DFT results

crystal	case	theory	remark	result
amorphous In-Ga-Zn oxide (In:Ga:Zn = 1:2:1)	O atom (bonded to 2 Ga and 1 Zn at 1.84 to 1.94 Å) (the lower in coupling of 2 such), defect-free, quenched sample 4	r2SCAN with semicore states	such values missed their lab check; a learned potential made the glass	oxygen-17 quadrupolar coupling C_Q 3.17 MHz
amorphous Ga-Zn oxide (Ga:Zn = 1:5)	O atom (bonded to 4 Zn; 3.07 Å from the defect) at an O vacancy holding one H (charge +1; as H on metal; the missing O was bonded to 1 Ga and 3 Zn; nearest metals Zn at 1.5 Å, Zn at 2.1 Å, Zn at 2.1 Å, Ga at 2.4 Å and Zn at 3.4 Å)	HSE06 on r2SCAN geometries	such values missed their lab check; a learned potential made the glass	oxygen-17 quadrupolar coupling C_Q 2.25 MHz
InGaZnO4 in a low-density amorphous state at 5.53 g/cm³	O atom (bonded to 3 In and 1 Zn at 2.08 to 2.18 Å), quenched structure 5, no defects	r²SCAN	such values missed their lab check; a learned potential made the glass	oxygen-17 quadrupolar coupling C_Q 1.41 MHz; EFG tensor asymmetry 0.66
amorphous 1:3:2 indium-gallium-zinc oxide	O atom (bonded to 3 Ga at 1.83 to 2.04 Å), quenched structure 3, no defects	LAK on r2SCAN geometries	such values missed their lab check; a learned potential made the glass	oxygen-17 quadrupolar coupling C_Q 4.18 MHz
amorphous In-Ga-Zn oxide (In:Ga:Zn = 10:1:1)	O atom (bonded to 3 In and 1 Ga at 1.88 to 2.24 Å), defect-free, quenched sample 1	LAK on r2SCAN geometries	such values missed their lab check; a learned potential made the glass; the sign means little, as η is near 1	oxygen-17 quadrupolar coupling C_Q -2.16 MHz
amorphous In-Ga-Zn oxide (In:Ga:Zn = 2:2:1)	O atom (bonded to 2 In, 1 Ga and 1 Zn at 1.87 to 2.33 Å), defect-free, quenched sample 4	r2SCAN with semicore states	such values missed their lab check; a learned potential made the glass	oxygen-17 quadrupolar coupling C_Q -2.54 MHz
amorphous 4:2:3 indium-gallium-zinc oxide	O atom (bonded to 4 In; 3.21 Å from the defect) at an O vacancy holding two H (charge +2; as one H on metal and a hydroxyl; the missing O was bonded to 3 In and 1 Zn; nearest metals In at 2.0 Å, Zn at 2.1 Å, In at 2.3 Å, In at 2.7 Å and Ga at 3.1 Å)	HSE06 on r2SCAN geometries	such values missed their lab check; a learned potential made the glass; the sign means little, as η is near 1	oxygen-17 quadrupolar coupling C_Q 1.78 MHz
In2O3 in the amorphous phase	O atom (bonded to 4 In; 3.84 Å from the defect) at an O vacancy holding two H (charge 0; as two H on metals; the missing O was bonded to 4 In; nearest metals In at 2.0 Å, In at 2.2 Å, In at 2.3 Å, In at 2.6 Å and In at 3.7 Å)	LAK on r2SCAN geometries	such values missed their lab check; a learned potential made the glass	oxygen-17 quadrupolar coupling C_Q -2.21 MHz
amorphous In-Ga oxide (In:Ga = 1:5)	O atom (neighbours Ga at 1.77 Å (which has 4 O), Ga at 1.80 Å (4 O); 2.2 Å from the defect) at an O vacancy (charge +2; the missing O was bonded to 1 In and 2 Ga; nearest metals Ga at 2.0 Å, In at 2.4 Å, Ga at 2.5 Å, Ga at 3.4 Å and Ga at 3.7 Å)	HSE06 on r2SCAN geometries	such values missed their lab check; a learned potential made the glass; the structure isn't a minimum in HSE06; includes a lasting rearrangement of the glass	oxygen-17 quadrupolar coupling C_Q -7.27 MHz; EFG tensor asymmetry 0.65
amorphous In-Ga-Zn oxide (In:Ga:Zn = 3:1:2)	O atom (bonded to 2 In, 1 Ga and 1 Zn; 3.61 Å from the defect) at interstitial H (charge -1; as H on metal; nearest metals In at 1.7 Å, Ga at 1.9 Å, Zn at 2.9 Å, Ga at 3.0 Å and Ga at 3.2 Å)	HSE06 on r2SCAN geometries	such values missed their lab check; a learned potential made the glass; usually not the lowest form at this charge	oxygen-17 quadrupolar coupling C_Q 3.21 MHz
Ga2O3 in the amorphous phase	O atom (neighbours Ga at 1.83 Å (which has 4 O), Ga at 1.85 Å (4 O), Ga at 2.12 Å (5 O); 3.38 Å from the defect) at an O vacancy holding one H (charge -1; as H on metal; the missing O was bonded to 3 Ga; nearest metals Ga at 1.8 Å, Ga at 1.9 Å, Ga at 2.4 Å, Ga at 3.3 Å and Ga at 3.6 Å)	LAK on r2SCAN geometries	such values missed their lab check; a learned potential made the glass; metals trap two of the electrons, and in HSE06 such forms are almost never as stable as charge +1	oxygen-17 quadrupolar coupling C_Q 4.56 MHz; EFG tensor asymmetry 0.49
amorphous In-Zn mixed oxide with a molar In-to-Zn ratio of 2:1	O atom (bonded to 1 In and 3 Zn at 1.93 to 2.45 Å), quenched structure 1, no defects	HSE06 on r2SCAN geometries	such values missed their lab check; a learned potential made the glass	oxygen-17 quadrupolar coupling C_Q -1.60 MHz
amorphous In-Zn mixed oxide with a molar In-to-Zn ratio of 1:3	O atom (bonded to 4 Zn; 3.33 Å from the defect) at an O vacancy (charge 0; the missing O was bonded to 1 In and 3 Zn; nearest metals Zn at 1.4 Å, Zn at 1.8 Å, In at 2.0 Å, Zn at 2.5 Å and Zn at 3.1 Å)	LAK on r2SCAN geometries	such values missed their lab check; a learned potential made the glass; the structure isn't a minimum in HSE06	oxygen-17 quadrupolar coupling C_Q -2.25 MHz
amorphous 5:1:3 indium-gallium-zinc oxide	O atom (bonded to 2 In and 2 Zn; 2.99 Å from the defect) at interstitial H (charge -1; as H on metal; nearest metals In at 1.8 Å, Ga at 2.0 Å, Ga at 2.6 Å, Zn at 2.8 Å and In at 3.4 Å)	LAK on r2SCAN geometries	such values missed their lab check; a learned potential made the glass; usually not the lowest form at this charge	oxygen-17 quadrupolar coupling C_Q -2.49 MHz
amorphous 2:1:2 indium-gallium-zinc oxide	O atom (bonded to 1 In and 2 Zn at 1.87 to 2.08 Å), quenched structure 4, no defects	r²SCAN	such values missed their lab check; a learned potential made the glass	oxygen-17 quadrupolar coupling C_Q 4.26 MHz; EFG tensor asymmetry 0.28
amorphous In-Ga mixed oxide with a molar In-to-Ga ratio of 3:1	O atom (bonded to 2 In and 1 Ga; 3.64 Å from the defect) at interstitial H (charge -1; as H on metal; nearest metals In at 1.9 Å, In at 2.0 Å, In at 3.2 Å, In at 3.4 Å and In at 3.5 Å)	LAK on r2SCAN geometries	such values missed their lab check; a learned potential made the glass; usually not the lowest form at this charge	oxygen-17 quadrupolar coupling C_Q 5.05 MHz